Q: What does r2SCAN shifted to the HSE06 gap + SOC give for Fr2AgBi (space group Cmcm)?
A: The real part of the refractive index for E ∥ a at 589 nm is 2.81, the n (E ∥ b, λ = 589 nm) is 4.12 and the index of refraction along c at a wavelength of 589 nm is 3.48.

Task: estimate the r2SCAN shifted to the HSE06 gap result for Bi2TeO6 (space group Cmce).
Answer: real part of the refractive index for E ∥ a at 589 nm 2.31, n (E ∥ b, λ = 589 nm) 2.30 and index of refraction along c at a wavelength of 589 nm 2.37